Computed values

Crystal, System, Functional, Remark, Core-level Si 2p3/2 binding-energy shift (relative to Si bonded to 2 H and 2 Cl in gaseous SiH2Cl2) [eV]
"hydroxylated monoclinic ZrO2(-111), with 4.5 bridging OH per nm²", "Si atom (in ClH2Si; bonded to 2 H and Cl, and to 2 O of the surface) of the adsorbed product of the step O-H* + SiH2Cl2 → O-SiH2Cl* + HCl, coverage 0.75 per nm²", PBEsol ΔSCF on r²SCAN+rVV10 geometries, not checked against measurements; the product may have lower forms, -2.71